{"formula": "ReMo2S3Se2Te", "sg": "Cm", "xc": "r²SCAN+rVV10", "remark": "doubtful: the cell and its end members may not have kept one structure", "excess enthalpy over a mechanical mixture of Cm Mo3S3Se2Te and Cm Re3S3Se2Te [meV atom⁻¹]": 30.50}